CdHg$_{5}$S$_{6}$ (#1), neutral point defect $\mathrm{v_{Hg}}$ (site 3 of 3), 24 atoms/cell by PBEsol+D3(BJ) -> net spin magnetic moment per cell 0.000 Bohr magnetons, largest local spin magnetic moment μ$_{spin}$ 0.000 Bohr magnetons
Ti$_{2}$NbGe$_{6}$, (001) slab, ~14 Å thick ({0001} of the parent hexagonal lattice) by optB88-vdW -> WF 4.0 eV
Zr$_{3}$PtN (#63) by HISS -> DOS within ~0.2 eV of E$_{F}$ 0.385 states/eV per atom
beta-magnesium molybdate, point defect $\mathrm{Si_{O}}$ (site 2 of 5), 1 in every 32 substituted by DFT (r2SCAN) (remark: doubtful: two programs disagree under PBEsol) -> largest local spin magnetic moment μ$_{spin}$ 0.425 Bohr magnetons
TiCoAl$_{2}$ (#123), neutral point defect $\mathrm{v_{Co}}$, 32 atoms/cell by DFT (r2SCAN) -> average outward relaxation of the first-neighbor shell around the defect -0.059 Å, largest host-atom relaxation distance 0.078 Å
V$_{4}$Al$_{3}$ (#139), (100)-oriented surface, t$_{film}$ = 7.8 Å by DFT (r2SCAN) -> WF 3.6 eV
RuAl$_{2}$ (#139), point defect $\mathrm{Sb_{Ru}}$, 1 in every 9 substituted by DFT (r2SCAN) (remark: doubtful) -> ΔE$_{sub}$ 5.9 eV
Ta$_{10}$W (#12) by PET-OMat-S (machine-learned potential) -> formation energy 0.0 eV per atom
NiIr$_{2}$Si$_{2}$ (#12) by DFT-PBEsol -> DOS within ~0.4 eV of E$_{F}$ 0.456 states/eV per atom, VRH shear modulus G 50.68 GPa, Young's modulus (Voigt–Reuss–Hill average) 141.7 GPa, Poisson's ratio (Hill) 0.398, longitudinal acoustic velocity (polycrystalline average) 4.905 km s⁻¹, S-wave velocity of the polycrystalline material 2.018 km s⁻¹
InAl$_{2}$As$_{2}$Sb (#119), (100)-oriented surface, t$_{film}$ = 4.2 Å by r2SCAN+D4+SOC -> surface energy γ 0.6 J/m2
Zr2MoRh (P4/mmm), Pb substituting for Mo, 1 in 8 by HISS -> DOS within ~0.4 eV of E$_{F}$ 0.568 states/eV per atom
LaRhAsF (P4/nmm) by OFR2 -> DOS within ~0.2 eV of E$_{F}$ 0.468 states/eV per atom
KCdBi (#129) by DFT (r2SCAN) (remark: doubtful: differences from other cells or methods may come from unequal k-meshes, smearings or other settings) -> VRH shear modulus G 10.87 GPa, Young's modulus (Voigt–Reuss–Hill average) 27.99 GPa, c$_{11}$ 44.68 GPa, c$_{12}$ 12.75 GPa, c$_{44}$ 7.75 GPa
NiCu (R-3m), Co substituting for Ni (next to 3 Cu and 9 Ni), 6.25% Co by DFT (r2SCAN) -> DOS within ~0.4 eV of E$_{F}$ 0.756 states/eV per atom, spin polarisation in the vicinity of the Fermi level -51.76 %, largest local spin magnetic moment μ$_{spin}$ 1.968 Bohr magnetons
lead metastannate (PbSnO$_{3}$) (#12), (100)-oriented surface, t$_{film}$ = 18.8 Å by DFT-PBEsol -> fraction of incident light absorbed by the unsupported film at 589 nm 0.260 %, fraction of incident light absorbed by the unsupported film at 193 nm 24.75 %
SnGeSe3 (P21/c) by r2SCAN+rVV10 -> mean spacing of neighbouring layers 7.234 Å
Si2N2O (Cmc21), In substituting for Si, 1 in 16 by DFT (r2SCAN) -> ΔE$_{sub}$ 6.4 eV
Pb5HgTe6 (C2/m), (010) surface, 13.5 Å film by DFT (r2SCAN) -> electron affinity χ 3.7 eV
Co3Pt5 (P4/mmm), (110) surface, 9.5 Å film by BEEF-vdW -> magnetic moment 1.0 μB/atom
MgSc$_{2}$Al$_{9}$ (#123), neutral point defect $\mathrm{Sc_{Mg}}$, 48-site supercell, all Δμ = 0 relative to the elemental phases by OFR2 (remark: doubtful: it includes the strain energy of another functional's geometry) -> ΔE$_{f}$ -2.0 eV
niobium gallium carbide (Nb$_{2}$GaC) (#166), (11$\bar{2}$0)-oriented surface, t$_{film}$ = 4.7 Å by DFT-PBEsol -> WF 3.7 eV
Cs$_{2}$AgNbS$_{4}$ (#70), (010)-oriented surface, t$_{film}$ = 7.0 Å by HISS+SOC -> electron affinity χ 2.1 eV
FeCoAl2 (Fm-3m), (110) surface, 4.0 Å film by PBEsol+SOC -> magnetic moment 0.7 μB/atom
In$_{2}$Al$_{2}$BAs$_{4}$P (#8) by DFT-PBEsol -> energy relative to the composition-weighted average of In$_{2}$Al$_{2}$BP$_{5}$ and In$_{2}$Al$_{2}$BAs$_{5}$ in their Cm forms 22.52 meV atom⁻¹
Ca$_{2}$BiPO$_{6}$ (#36) by MACE-MPA-0+D3(BJ) (machine-learned potential) -> atomic volume 14 Å³ per atom
Y$_{2}$Pt$_{8}$P (#8), neutral point defect $\mathrm{v_{Pt}}$ (site 2 of 5), 33-site supercell, all Δμ = 0 relative to the elemental phases by PET-OMAD-S (machine-learned potential) -> ΔE$_{f}$ 1.6 eV
LiIrF$_{6}$ (#148) by AM05 -> DOS within ~0.4 eV of E$_{F}$ 0.530 states/eV per atom, spin polarisation in the vicinity of the Fermi level -85.20 %, largest local spin magnetic moment μ$_{spin}$ 1.210 Bohr magnetons
Al6PAs5 (C2), (100) surface, 6.0 Å film by r2SCAN+D3(BJ) -> ionisation energy 5.7 eV
thortveitite-type manganese(II) pyroarsenate, (110)-oriented surface, t$_{film}$ = 5.2 Å by HLE17 (remark: not the ground state) -> magnetic moment 0.9 μB/atom
K$_{3}$Ta$_{2}$FeO$_{9}$ (#164), neutral point defect $\mathrm{v_{K}}$ (site 2 of 2), 30 atoms/cell by r2SCAN+rVV10 -> net spin magnetic moment per cell 7 Bohr magnetons, largest local spin magnetic moment μ$_{spin}$ 2.329 Bohr magnetons
Ru$_{2}$Cl$_{5}$I (#38), point defect $\mathrm{Pt_{Ru}}$, 1 in every 8 substituted by r2SCAN+rVV10 -> cell parameter a 5.746 Å, cell length b 10.68 Å, unit cell dimension c 6.415 Å, mean dopant-site bond length (CN = 8) 2.573 Å, relative change in volume per atom 1.690 %
MoInO$_{4}$ (#14), (001)-oriented surface, t$_{film}$ = 7.3 Å by TASK -> largest local spin magnetic moment μ$_{spin}$ 0.006 Bohr magnetons